tetragonal NbZrO$_{4}$ (P$\bar{4}$m2) by DFT (PBE) (remark: doubtful) => density of states within about 0.4 eV of the Fermi level 0.506 states/eV per atom
L12-ordered Pt$_{3}$Ni by r2SCAN meta-GGA => density of states within about 0.4 eV of the Fermi level 1.197 states/eV per atom, spin polarisation near the Fermi level -42.71 %, largest spin moment on one atom 1.044 μB
monoclinic Co$_{2}$LiO$_{4}$ (P2/m), Fe-for-Co substitution (FeCo) (site 2 of 2), 12.5% Fe substitution by r2SCAN meta-GGA => density of states within about 0.4 eV of the Fermi level 0.321 states/eV per atom, spin polarisation near the Fermi level -71.76 %, net spin moment of the cell 4.996 μB, largest spin moment on one atom 2.271 μB
cubic palladium monosilicide (P2$_{1}$3), Ga-for-Si substitution (GaSi), substituted fraction x = 1/16 by r2SCAN meta-GGA => density of states within about 0.4 eV of the Fermi level 0.346 states/eV per atom
HfZr2Ti3N6 (Cm), S substituting for N (next to 1 Hf, 3 Ti and 2 Zr), 8.33% S by r2SCAN meta-GGA => density of states within about 0.4 eV of the Fermi level 0.366 states/eV per atom
In (Im-3m) by DFT (PBE) (remark: doubtful) => density of states within about 0.4 eV of the Fermi level 0.513 states/eV per atom
δ-Al3Ni2 (P-3m1) by r2SCAN meta-GGA => density of states within about 0.4 eV of the Fermi level 0.270 states/eV per atom
Ga6AsP2Sb3 (P31m) by r2SCAN meta-GGA => density of states within about 0.4 eV of the Fermi level 0.042 states/eV per atom